Simulation summary

Ga2AlPAs2 [#44], (010) surface, 18.0 Å film; PBEsol+D3(BJ); surface energy per unit area: 0.96 J/m2
α-quartz germanium dioxide, (0001) surface, 7.6 Å film; PBE+D3; surface energy per unit area: 1.05 J/m2